We ran DFT-HSE06 on CsCuUTe3 (Cmcm) and found that its calculated energy gap is 1.59 eV.

When Ra2LaBiO6 (C2/m) is calculated with DFT-HSE06, the calculated energy gap is 3.71 eV.

We ran DFT-r2SCAN on Mg5Tl (Cm) (non-spin-polarized) and found that its calculated energy gap is 0.00 eV.

We ran r2SCAN+U on FeThI4Cl2 (C2/c) and found that its calculated energy gap is 2.70 eV.